First-principles data

| formula | system | method | remark | shortest bond length P-H [Å] | longest bond length P-H [Å] | bond length P-Al (to the surface) [Å] | height above the adsorbate-free surface's top heavy atom [Å] |
|---|---|---|---|---|---|---|---|
| pristine am-Al₂O₃ surface | P atom (bonded to 3 H, and to Al of the surface) of intact adsorbed PH3, adsorbed at a surface density of 0.90 × 10¹⁴ per cm² | r2SCAN+rVV10 | one small patch, and a learned potential made the glass | 1.40 | 1.41 | 2.59 | 0.8 |